DFT results

AgBi$_{2}$VO$_{6}$ (R3, #146) by r²SCAN => computed direct band gap deformation potential ∂E$_{g}$,dir/∂ln V 1.62 eV, inverse volume compressibility 46.0 GPa